We ran r2SCAN+rVV10 on monoclinic Ag1 Sb2 Se4 (#12) and found that its resistivity–mean free path product along the worst axis is 51.3 ×10⁻¹⁶ Ω m².
We ran r²SCAN on rhombohedral Mg2 S8 Ti1 Y3 (#166) and found that its Curie–Weiss θ is 4.4 K.
When BaGeO3 (P212121) is calculated with r²SCAN, the K/G is 2.13, the vl is 4.25 km s⁻¹, the shear wave velocity is 2.28 km s⁻¹, the average sound velocity is 2.55 km s⁻¹, the ΘD is 295 K and the κph,min is 0.74 W/m-K.
When monoclinic Ag3 Ga2 Zn3 (#12) is calculated with r²SCAN, the R at λ = 450 nm is 77 %, the R at λ = 550 nm is 75 %, the R at λ = 633 nm is 75 % and the R at λ = 650 nm is 76 %.
When orthorhombic B7 Mn1 Y3 (#63) is calculated with r²SCAN, the largest sphere-integrated spin magnetic moment is 1.68 μ_B.
When Mg2ZrNb3N6 (C2/m) is calculated with r²SCAN, the main component Vzz of the EFG tensor at Mg is -0.24 ×10²¹ V/m², the η of the EFG at Mg is 0.14, the magnitude of the Mg quadrupole coupling constant is 1.18 MHz, the highest Mg NQR frequency is 0.352 MHz, the main component Vzz of the EFG tensor at Zr is 2.50 ×10²¹ V/m² and the η of the EFG at Zr is 0.56.
We ran r2SCAN+U on Cs2Mn(SeO4)2·6H2O (P21/c) and found that its electron occupation of the 5p subshell per cesium atom is 6.0, its band center ε_5p − E_VBM of occupied Cs states is -7.13 eV, its electron occupation of the 3d subshell per manganese atom is 5.2, its band center ε_3d − E_VBM of occupied Mn states is -1.86 eV, its electron occupation of the 1s subshell per hydrogen atom is 0.4 and its band center ε_1s − E_VBM of occupied H states is -8.08 eV.
When YIrZn (Pnma) is calculated with r²SCAN, the average Bader volume of Y is 14.7 Å^3, the average Bader volume of Ir is 27.0 Å^3 and the average Bader volume of Zn is 14.8 Å^3.
We ran r²SCAN on MnGe (P213) and found that its magnitude of the Ge quadrupole coupling constant is 43.8 MHz and its highest Ge NQR frequency is 7.26 MHz.
When CsAc(HF2)2F2 (C2/c) is calculated with r²SCAN, the minimum H–F interatomic distance is 1.10 Å, the minimum Ac–F interatomic distance is 2.52 Å and the minimum Cs–F interatomic distance is 2.87 Å.
We ran r²SCAN on monoclinic Nb2 Pd8 Pt1 (#12) and found that its formation enthalpy is -0.40 eV atom⁻¹.
When monoclinic Br6 Cs1 Li1 Mo1 (#5) is calculated with r2SCAN+U+rVV10, the depth of the other spin channel's band edge below the valence band maximum is 0.29 eV and the opposite-spin conduction band edge above the CBM is 1.45 eV.
We ran r2SCAN+rVV10 shifted to the HSE06 gap on triclinic C20H20S2 (#2) and found that its refractive index at 589 nm for light polarized at 40° to a is 1.61, its n (λ = 589 nm, E at 25° to b) is 2.02 and its refractive index at 589 nm for light polarized at 52° to a is 2.34.
We ran r2SCAN+U on orthorhombic O5 U1 V1 (#57) and found that its absolute value of the spin moment μS at the U site (SOC included) is 0.80 μ_B.
When triclinic Hg2 O2 Rb1 (#2) is calculated with HSE, the calculated smallest direct gap is 2.78 eV, the calculated Eg (with SOC) is 2.53 eV and the calculated direct gap Eg,dir with spin-orbit coupling included is 2.77 eV.
We ran r²SCAN on DyPt2Si2 (P4/nmm) and found that its minimum Pt–Si interatomic distance is 2.38 Å and its minimum Dy–Si interatomic distance is 3.17 Å.
When trigonal Br6 Na1 Np1 Sr1 (#163) is calculated with HSE, the calculated smallest direct gap is 3.79 eV.
We ran r2SCAN+U on Na3MnSiO4(BO3) (P21/m) and found that its V/N is 11.2 Å³ per atom.
When monoclinic C3 Ge3 Nb2 Ti4 (#15) is calculated with r²SCAN, the V/N is 13.6 Å³ per atom.
When Cu4Zn3Ga (P4/mmm) is calculated with r²SCAN, the Re εr at 633 nm wavelength is -2.7 and the ε″(633 nm) is 7.6.
When Pd3VS4 (P-43m) is calculated with r²SCAN, the formation enthalpy is -0.56 eV atom⁻¹.
When tetragonal Ba4 Fe3 Mo1 O12 (#123) is calculated with r2SCAN+U shifted to the HSE06 gap, the refractive index for 589 nm light polarised normal to the c axis is 2.28 and the index of refraction along c at a wavelength of 589 nm is 2.60.
When La5Se6 (C2/m) is calculated with r2SCAN+rVV10, the elastic modulus c44 is 46.5 GPa, the elastic modulus c55 is 46.7 GPa, the elastic modulus c66 is 31.6 GPa, the elastic modulus c15 is -21.4 GPa, the elastic modulus c25 is 20.1 GPa and the elastic modulus c35 is -0.7 GPa.
When monoclinic Cl8 Np2 Sn1 (#12) is calculated with r2SCAN+rVV10, the CBM effective mass is 7.90 m0.